First-principles data

When the W-Pd-Zn compound W$_6$PdZn (P4/mmm, tetragonal) ([110] axis strained uniaxially by -0.8%) is calculated with PBE, the lattice parameter a is 4.004 Å, the unit-cell edge length c is 7.799 Å, the density is 16.93 g cm⁻³, the average nearest-neighbor distance ⟨d$_{NN}$⟩ is 2.788 Å, the min. Zn–1NN distance is 2.782 Å and the maximum distance from Zn to its first-shell neighbors is 2.838 Å.
We ran PBE+U on Cs2NiF5 (C2/m) and found that its lattice parameter a is 14.55 Å, its unit-cell parameter b is 6.070 Å, its unit-cell edge length c is 7.931 Å and its lattice parameter β (conventional cell) is 117.5 °.
We ran PBE+D3(BJ) on Sb$_4$S$_3$Se$_3$ (Pm, monoclinic) ((001)-plane biaxial strain: +2.4%) and found that its lattice parameter a is 11.40 Å, its unit-cell parameter b is 4.009 Å, its unit-cell edge length c is 11.17 Å, its density is 5.338 g cm⁻³, its average nearest-neighbor distance ⟨d$_{NN}$⟩ is 2.605 Å and its min. Sb–1NN distance is 2.486 Å.
We ran r²SCAN on Pd6Ge2Si (P-6) (+1.5% biaxial strain in the (0001) plane) and found that its lattice parameter a is 6.703 Å, its unit-cell edge length c is 3.443 Å, its density is 10.06 g cm⁻³, its average nearest-neighbor distance ⟨d$_{NN}$⟩ is 2.489 Å, its min. Pd–1NN distance is 2.436 Å and its maximum distance from Pd to its first-shell neighbors is 2.983 Å.
We ran PBE on MgCd7Se3Te5 (Cm) (-0.5% uniaxial strain along [010]) and found that its lattice parameter a is 14.91 Å, its unit-cell parameter b is 9.060 Å, its unit-cell edge length c is 7.913 Å, its density is 5.238 g cm⁻³, its average nearest-neighbor distance ⟨d$_{NN}$⟩ is 2.745 Å and its min. Mg–1NN distance is 2.663 Å.
When LaYO3 (Cm) is calculated with r²SCAN, the lattice parameter a is 14.41 Å, the unit-cell parameter b is 3.623 Å, the unit-cell edge length c is 8.888 Å, the density is 6.017 g cm⁻³, the average nearest-neighbor distance ⟨d$_{NN}$⟩ is 2.302 Å and the lattice parameter β (conventional cell) is 100.2 °.
We ran PBEsol on the Hf-Zr-Ni-Al compound HfZr$_2$Ni$_3$Al$_3$ (Amm2, orthorhombic) and found that its lattice parameter a is 3.441 Å, its unit-cell parameter b is 11.81 Å, its unit-cell edge length c is 6.848 Å, its density is 7.377 g cm⁻³, its average nearest-neighbor distance ⟨d$_{NN}$⟩ is 2.550 Å and its min. Al–1NN distance is 2.417 Å.
When HfTaNbN$_3$ (hafnium tantalum niobium nitride) (Imm2, orthorhombic) ([001] axis strained uniaxially by +2.4%) is calculated with PBE, the lattice parameter a is 3.102 Å, the unit-cell parameter b is 4.413 Å, the unit-cell edge length c is 9.871 Å, the density is 12.15 g cm⁻³, the average nearest-neighbor distance ⟨d$_{NN}$⟩ is 2.199 Å and the min. N–1NN distance is 2.175 Å.
When LiVSe$_2$ (lithium vanadium selenide) (R-3m, rhombohedral) (P = 6 GPa) is calculated with PBEsol, the lattice parameter a is 3.554 Å, the unit-cell edge length c is 18.01 Å, the density is 5.456 g cm⁻³, the average nearest-neighbor distance ⟨d$_{NN}$⟩ is 2.526 Å, the min. Li–1NN distance is 2.577 Å and the maximum distance from Li to its first-shell neighbors is 2.577 Å.
We ran PBE on Mg5Zn2O7 (C2/m) (+1.5% biaxial strain in the (100) plane) and found that its lattice parameter a is 13.06 Å, its unit-cell parameter b is 3.069 Å, its unit-cell edge length c is 7.515 Å, its density is 4.334 g cm⁻³, its average nearest-neighbor distance ⟨d$_{NN}$⟩ is 2.120 Å and its min. O–1NN distance is 2.102 Å.
When cubic TaBiBa$_2$O$_6$ is calculated with PBEsol, the lattice parameter a is 8.570 Å, the density is 8.025 g cm⁻³, the average nearest-neighbor distance ⟨d$_{NN}$⟩ is 2.224 Å and the minimum Bi–neighbor distance d$_{min}$ is 2.304 Å.
When Ga$_2$AlSb$_3$ (gallium aluminum antimonide) (I-4m2, tetragonal) is calculated with PBEsol, the lattice parameter a is 4.344 Å, the unit-cell edge length c is 18.34 Å, the density is 5.102 g cm⁻³ and the average nearest-neighbor distance ⟨d$_{NN}$⟩ is 2.653 Å.
When ferroelectric TaLiO$_3$ ([0001] axis strained uniaxially by -1.6%) is calculated with PBEsol, the lattice parameter a is 5.164 Å, the unit-cell edge length c is 13.55 Å, the density is 7.509 g cm⁻³, the average nearest-neighbor distance ⟨d$_{NN}$⟩ is 1.941 Å, the min. Li–1NN distance is 2.037 Å and the maximum distance from Li to its first-shell neighbors is 2.281 Å. Experimentally, unstrained TaLiO3 (R3c) has a = 5.143, c = 13.756 Å (single crystal). Experimentally, unstrained TaLiO3 (trigonal, R3c) has a density of 7.454 g/cm³ (298 K, X-ray density).
We ran r²SCAN on GeSi$_5$N$_8$ (Pm, monoclinic) ((001)-plane biaxial strain: +1%) and found that its lattice parameter a is 7.739 Å, its unit-cell parameter b is 2.964 Å, its unit-cell edge length c is 7.662 Å, its density is 3.556 g cm⁻³, its average nearest-neighbor distance ⟨d$_{NN}$⟩ is 1.741 Å and its min. N–1NN distance is 1.713 Å.
We ran PBEsol on Zr$_2$FeBiTe$_2$ (zirconium iron bismuth telluride) (P-4m2, tetragonal) ((001)-plane biaxial strain: -1.5%) and found that its lattice parameter a is 3.879 Å, its unit-cell edge length c is 8.698 Å, its density is 8.911 g cm⁻³, its average nearest-neighbor distance ⟨d$_{NN}$⟩ is 2.867 Å, its min. Te–1NN distance is 2.929 Å and its maximum distance from Te to its first-shell neighbors is 3.152 Å.
When GaAlN$_2$ (gallium aluminum nitride) (Cm, monoclinic) is calculated with PBEsol, the lattice parameter a is 16.34 Å, the unit-cell parameter b is 3.146 Å, the unit-cell edge length c is 5.094 Å, the density is 4.745 g cm⁻³, the average nearest-neighbor distance ⟨d$_{NN}$⟩ is 1.904 Å and the lattice parameter β (conventional cell) is 90.00 °.